First-principles data

cubic BAs (F-43m, No. 216), Ca incorporated on the B sublattice (Ca<sub>B</sub>) | r²SCAN with HSE06 band edges (remark: this method missed its lab check on levels) | ZPL of the conduction-band-to-defect transition (initial charge state 0): 1.01 eV | relaxation energy E<sub>rel</sub> (electron capture, initial charge 0): 0.25 eV | average phonon energy for electron capture in charge state 0: 33 meV | classical electron capture barrier ΔE<sub>b</sub> (initial charge 0): 0.59 eV | emission bandwidth at room temperature for electron capture by a center of charge 0: 0.28 eV
CH<sub>3</sub> adsorbed on the Ir(211) surface with 1.6 preadsorbed Cp ligands per nm², surface cell area 1.82 nm² | RPBE//rev-vdW-DF2 (remark: the same calculation in rev-vdW-DF2 missed its lab check on clean surfaces) | adsorption energy (negative values indicate binding): -2.04 eV
CO adsorbed on Ru/Si-terminated CsCl-type RuSi(110) precovered with 8.2 SiCl per nm², surface cell area 0.97 nm² | rev-vdW-DF2 (remark: this method missed its lab check on clean surfaces; the layer rearranges into a lower form than its reference; the search may have missed a lower arrangement of the layer; the layer is metastable) | adsorption energy (negative values indicate binding): -0.88 eV | change in adsorbate binding energy from the clean surface (positive = weakened, negative = strengthened): 0.89 eV
amorphous In-Ga-Zn oxide (In:Ga:Zn = 2:1:3), O atom (neighbours Ga at 1.87 Å (which has 4 O), Zn at 2.03 Å (4 O), In at 2.06 Å (3 O), Zn at 2.17 Å (4 O); 3.27 Å from the defect) at an O vacancy (charge +2; the missing O was bonded to 2 In and 2 Zn; nearest metals In at 2.4 Å, In at 2.4 Å, Zn at 2.6 Å, Zn at 3.4 Å and Zn at 3.5 Å) | HSE06 on r²SCAN geometries (remark: such values missed their lab check; a learned potential made the glass) | ¹⁷O quadrupolar coupling constant C_Q: -3.91 MHz | electric field gradient asymmetry parameter: 0.47